DFT results

compound & symmetry & system & theory & remark & result \\
\hline
MeOH adsorbed on amorphous SiO2 with 4.1 Si-CH3 per nm² & - & coverage 0.69 per nm², intact & r²SCAN+rVV10 & not checked against measurements; one small patch, and a learned potential made the glass & adsorption energy (negative if bound) -0.43 eV \\
clean Ru(0001) & - & reaction Ti(NMe2)4 → Ti(NMe2)3* + NMe2* (Ti(NMe2)4 = tetrakis(dimethylamido)titanium) at a full inhibitor layer of acetic acid (bound by AcOH → C2H3O2* + ½ H2; 7.6 per nm²), less one molecule per cell,, 1.57 nm² cell, gas at 10 Pa & transition-state theory on optB88-vdW//r²SCAN+rVV10 & not checked against measurements; a surface atom is drawn up, over an unknown barrier; from a constrained structure, not a true saddle; the final products' energy is unknown; with estimated vibrations & log10 of the net rate per site in s⁻¹, ignoring competing reactions (150 °C) -69.0; log10 of the net rate per site in s⁻¹, ignoring competing reactions (250 °C) -57.1; log10 of the net rate per site in s⁻¹, ignoring competing reactions (350 °C) -49.0 \\
a-HfO2 slab with 6.7 surface OH per nm² & - & MoO2Cl2 adsorbed on a full inhibitor layer of ethanol (bound by EtOH + OH* → C2H5O* + H2O; 5.9 per nm²), 1.19 nm² cell & HSE06-D3(BJ)//r²SCAN+rVV10 & not checked against measurements; one patch of a glass that a learned potential made & molecular adsorption energy (negative if bound) -0.74 eV \\
ZnInGaO4 (IGZO) & R3m & P_Zn, ordered model, charge +3, no free-carrier scattering, 1e20 defects/cm³ & HSE06 (partly with r²SCAN force constants) + T-matrix and Boltzmann transport & the same calculation in r2SCAN missed its lab check on dopants that give free carriers; the defect's scattering is probably a little low; the real, disordered material conducts heat much less well & lattice thermal conductivity at 300 K (perpendicular to c) 18.6 W/(m K); lattice thermal conductivity at 300 K (along c) 13.2 W/(m K) \\
single gas-phase pair of neutral V and Lu atoms & - & lowest electronic state found, classical scattering by the repulsive part of the potential, by centre-of-mass energy & scalar-relativistic PBE0 & not checked against measurements & momentum-transfer cross section (at 100 eV) 3.93 Å²; momentum-transfer cross section (at 300 eV) 2.53 Å²; momentum-transfer cross section (at 1000 eV) 1.45 Å²; momentum-transfer cross section (at 3000 eV) 0.783 Å² \\
otherwise H-covered Si(110) & - & band of the symmetric Si-H stretch of SiH2 bonded to Cl and Ge (one mode per cell) at the reacting site after the step SiH2Cl2(g) → SiH2Cl* + Cl* (at two bonded surface atoms (bare Ge and bare Ge)), 1.3 nm² cell & rev-vdW-DF2 & the product may have lower forms & mean length of the stretching bonds 1.493 Å \\
3C-carborundum & - & Au_i & HSE06 hybrid DFT & a lower state may be missing; this method missed its lab check & highest stable charge 1 e; lowest stable charge 0.00 e \\
third intermediate in the aqueous cleavage of the Si-N bond of SiF3-N(SiH3)2 (a cluster model of silicon nitride) by H2SO4 & - & 3 further explicit waters, etchant at 1 mol/L, its parts already together, associative path; at this point: adduct & B3LYP-D4/C-PCM & - & Si-N distance (bond to the leaving group) 1.967 Å; Si-O distance (new bond) 1.657 Å; angle between the new bond and the bond to the leaving group 88 degrees \\
the reaction CH4* → CH3* + H* on Mo(321) precovered with 5.4 C per nm² & - & 1.11 nm² cell & rev-vdW-DF2 & this method missed its lab check on clean surfaces' barriers; the surface itself rearranges; the layer rearranges into a lower form than its reference; the layer has a lower arrangement that the search missed; counts from the reactant's rearranged layer & activation barrier from the adsorbed reactant 0.42 eV; reverse activation barrier from the separately adsorbed products 1.60 eV \\
fluorine at the coincidence-lattice interface between the (111) face of Rh and the (001) face of TiN & - & one solute atom per 1.00 nm², matched at 16:11 surface cells, rotated by 4.3°, TiN strained by 2.4% and -0.8% & r2SCAN meta-GGA & this method missed its lab check; an idealized interface, with no sites tried inside the TiN; the host has moments that may be an artifact & Rice-Wang change in the work of separation per solute atom (negative if embrittling) (solute on the TiN fracture surface) -2.92 eV; change in the work of separation per area (solute on the TiN fracture surface) -0.47 J/m² \\
gaseous InH(NH3)⁺ & - & doublet, cation of: amminehydridoindium & ωB97X-D3(BJ) & - & In-H distance (center to ligand) 1.746 Å; In-N distance 2.345 Å; H-In-N angle 104 degrees \\
I/Cu(111) with 9.1 I atoms nm⁻² adsorbed on the originally clean surface & - & 0.66 nm² cell & r²SCAN+rVV10 & a rebuilt layer, which a real surface needn't reach & mean Bader charge before the modification (lifted surface Cu bonded to 3 I of the added atoms) -0.03 e; mean Bader charge after the modification (lifted surface Cu bonded to 3 I of the added atoms) 0.42 e \\